Simulation summary

| formula | space group | method | result |
|---|---|---|---|
| ZnZrN2 | #122 | r2SCAN | net moment 0.00 μB per atom |
| In2GaSb3 | I-4m2 | r²SCAN+rVV10 | density 5.65 g/cm³; energy above competing phases 14 meV/atom; cohesive energy 2.97 eV/atom |
| alpha-NaCoPO4 | - | HSE06 | calculated least direct gap 4.95 eV |
| PrIrGe | #62 | r2SCAN | shear modulus 50 GPa; Young's modulus 132 GPa |